Simulation summary

Crystal & Space group & Functional & Remark & Result & observed \\
\hline
ZnEu$_2$Ge$_2$OS$_6$ & P-42$_1$m, No. 113 & optB86b-vdW & - & spin magnetic moment μ$_S$ on the europium atom 6.69 Bohr magnetons & - \\
EuOs4Sb12 & Im-3 & revPBE+D3 & - & spin magnetic moment μ$_S$ on the europium atom 6.79 Bohr magnetons; spin magnetic moment μ$_S$ on the osmium atom 0.07 Bohr magnetons & - \\
EuMg₂Sb₂ & No. 164 & BLYP & - & spin magnetic moment μ$_S$ on the europium atom 6.91 Bohr magnetons & - \\
EuCd₂P₂ & No. 164 & PBEsol & - & spin magnetic moment μ$_S$ on the europium atom 6.71 Bohr magnetons & - \\
perovskite europium manganite & - & PBE0 & - & spin magnetic moment μ$_S$ on the europium atom 5.88 Bohr magnetons; spin magnetic moment μ$_S$ on the manganese atom 3.29 Bohr magnetons & - \\
rock-salt europium monotelluride & - & RPBE & - & spin magnetic moment μ$_S$ on the europium atom 6.88 Bohr magnetons & ordered moment = 6.94 μB (NaCl type, for Eu, extrapolated to 0 K) \\
EuK$_2$GeSe$_5$ & P2$_1$/c, No. 14 & rev-vdW-DF2 & - & spin magnetic moment μ$_S$ on the europium atom 6.72 Bohr magnetons & - \\
EuPO4 & P21/c & r2SCANh & - & spin magnetic moment μ$_S$ on the europium atom 5.95 Bohr magnetons & - \\
europium(III) vanadate & I4$_1$/amd, No. 141 & HSE06+D3 & - & spin magnetic moment μ$_S$ on the europium atom 5.89 Bohr magnetons & - \\
Ga$_2$EuSe$_4$ & Fddd, No. 70 & PBEsol & - & spin magnetic moment μ$_S$ on the europium atom 6.79 Bohr magnetons & - \\
IrEuGe$_3$ & I4mm, No. 107 & BLYP & - & spin magnetic moment μ$_S$ on the europium atom 6.76 Bohr magnetons & - \\
Eu & Im-3m & AM05 & - & spin magnetic moment μ$_S$ on the europium atom 7.02 Bohr magnetons & Eu (phase not stated): ordered moment = 5.9 μB (for Eu, 4.2 K, neutron diffraction) \\
Li2EuGeS4 & I-42m & revPBE & - & spin magnetic moment μ$_S$ on the europium atom 6.85 Bohr magnetons & - \\
Ir$_2$EuSi$_2$ & I4/mmm, No. 139 & optB86b-vdW & - & spin magnetic moment μ$_S$ on the europium atom 6.60 Bohr magnetons & - \\
cubic europium(II) titanate & - & r²SCAN & - & spin magnetic moment μ$_S$ on the europium atom 6.66 Bohr magnetons & - \\
MgEu$_9$B$_{20}$O$_{41}$S$_2$ & P6$_3$/m, No. 176 & r2SCAN+D4 & - & spin magnetic moment μ$_S$ on the europium atom 6.35 Bohr magnetons & - \\
In$_2$Eu$_3$P$_4$ & Pnnm, No. 58 & revPBE+D3 & - & spin magnetic moment μ$_S$ on the europium atom 6.71 Bohr magnetons & - \\
EuCdGeSe4 & Ama2 & PBE & - & spin magnetic moment μ$_S$ on the europium atom 6.78 Bohr magnetons & - \\
scheelite-type europium(II) tungstate & - & r2SCAN+rVV10 & - & spin magnetic moment μ$_S$ on the europium atom 6.63 Bohr magnetons; spin magnetic moment μ$_S$ on the tungsten atom 0.07 Bohr magnetons & - \\
trieuropium tetrasulfide & I-43d, No. 220 & PBE & - & spin magnetic moment μ$_S$ on the europium atom 6.44 Bohr magnetons & - \\
europium(III) tungstate & C2/c, No. 15 & HSE06+D3 & D3 may have made this false & spin magnetic moment μ$_S$ on the europium atom 5.89 Bohr magnetons & - \\
Eu3Fe5O12 & Ia-3d & PBE+D3 & - & spin magnetic moment μ$_S$ on the europium atom 6.12 Bohr magnetons; spin magnetic moment μ$_S$ on the iron atom 3.23 Bohr magnetons & - \\
rock-salt europous oxide & - & BLYP & - & spin magnetic moment μ$_S$ on the europium atom 6.62 Bohr magnetons & ordered moment = 6.9 μB (rock salt, for Eu) \\
K2EuSiSe5 & P21/c & vdW-DF2 & - & spin magnetic moment μ$_S$ on the europium atom 6.78 Bohr magnetons & - \\
EuZn₂P₂ & No. 164 & r2SCAN+D3 & - & spin magnetic moment μ$_S$ on the europium atom 6.78 Bohr magnetons & - \\
europium diselenide & I4/mcm, No. 140 & vdW-DF3-opt2 & - & spin magnetic moment μ$_S$ on the europium atom 6.68 Bohr magnetons & - \\
EuBa$_2$SbO$_6$ & Fm-3m, No. 225 & revPBE+D3 & - & spin magnetic moment μ$_S$ on the europium atom 5.93 Bohr magnetons & - \\
EuKGeS$_4$ & P2$_1$, No. 4 & optB86b-vdW & - & spin magnetic moment μ$_S$ on the europium atom 6.40 Bohr magnetons & - \\
EuB6 & Pm-3m & r²SCAN & - & spin magnetic moment μ$_S$ on the europium atom 6.72 Bohr magnetons & - \\
ZnEu$_2$BaO$_5$ & Pnma, No. 62 & PBEsol & - & spin magnetic moment μ$_S$ on the europium atom 6.00 Bohr magnetons & - \\
EuLiPSe$_4$ & Ama2, No. 40 & PBE0 & - & spin magnetic moment μ$_S$ on the europium atom 6.92 Bohr magnetons & - \\
Pd$_2$EuSi$_2$ & I4/mmm, No. 139 & HSE06 & - & spin magnetic moment μ$_S$ on the europium atom 6.88 Bohr magnetons & - \\